Simulation summary

## Sc2MnAgC (P4/mmm), +2.25% shear strain between [001] and [110]
MVS results
net magnetic moment: 0.0 μB per atom